Computed values

CoIn3 (P42/mnm) by RPBE (remark: on (111)) => EDL capacitance calculated with the RPBE functional 18.6 μF/cm², zero-charge potential calculated with the RPBE functional -0.77 V